Calculated properties

According to rev-vdW-DF2//r²SCAN+rVV10, the etch reaction GaF3(s) + NH3(g) → GaF2(NH2)(g) + HF(g) of bulk GaF3 (space group R-3c) (remark: only r2SCAN+rVV10 has a lab check's verdict) has a ΔE_overall per atom removed of 2.44 eV.
At the rev-vdW-DF2//r²SCAN+rVV10 level, the etch reaction ZrF4(s) + 3 HNMe2(g) → ZrF(NMe2)3(g) + 3 HF(g) of bulk ZrF4 (space group C2/c) (remark: only r2SCAN+rVV10 has a lab check's verdict) shows a ΔE_overall per atom removed of 5.29 eV.
At the RPBE//r²SCAN+rVV10 level, the reaction Al* + 3 F* + Htfac(g) → Al vacancy + AlF2(tfac)(g) + HF(g) (tfac = trifluoroacetylacetonate) at a top Al atom (originally bonded to 6 F) on six-coordinate site of α-AlF3(01-12) (in-plane supercell area: 1.92 nm2) (remark: r2SCAN+rVV10 missed its lab check on which materials etch) shows a ΔE_overall per atom removed of 2.59 eV.
At the RPBE//r²SCAN+rVV10 level, the reaction Zr* + 4 F* + 2 HI(g) → Zr vacancy + ZrF2I2(g) + 2 HF(g) at a top Zr atom (originally bonded to 6 F) on β-ZrF4 (-111) surface (in-plane supercell area: 1.80 nm2) (remark: r2SCAN+rVV10 missed its lab check on which materials etch) shows a ΔE_overall per atom removed of 1.24 eV.
At the RPBE//r²SCAN+rVV10 level, the etch reaction SnF4(s) + 2 N2H4(g) → SnF4(N2H4)2(g) of SnF4 in its bulk form (space group I4/mmm) (remark: only r2SCAN+rVV10 has a lab check's verdict) shows a ΔE_overall per atom removed of -1.43 eV.
According to r²SCAN+rVV10, the reaction Zr* + 4 F* + 2 HBr(g) → Zr vacancy + ZrF2Br2(g) + 2 HF(g) at a top Zr atom (originally bonded to 6 F; already out on the surface, 6.4 Å from its lattice site) on fluorine-terminated m-ZrO2(-111) with a F surface density of 18.0 nm⁻² (reconstructed surface, 1.33 nm² cell) (remark: this method missed its lab check on which materials etch; the surface has many rebuilt forms, and lower ones may exist; the surface is metastable, as it has a lower form) has a ΔE_overall per atom removed of 2.89 eV.
At the r²SCAN+rVV10 level, the etch reaction LaCl3(s) + 2 H(Me2amd)(g) → LaCl(Me2amd)2(g) + 2 HCl(g) (Me2amd = N,N'-dimethylacetamidinate) of bulk LaCl3 (space group P63/m) shows a ΔE_overall per atom removed of 4.26 eV.